DFT results

With PET-MAD-S 1.6 (machine-learned potential), we obtain for ordered Ga$_{1.5}$Al$_{0.5}$NAs (space group P3m1, no. 156) (at 2.5 GPa) a cell volume per atom of 16.2 A^3/atom.
With r²SCAN, we obtain for θ-CuGa$_2$ (space group P4/mmm, no. 123) (+1.5% biaxial strain in the (001) plane) (remark: doubtful) a strain energy of 2.122 meV atom⁻¹.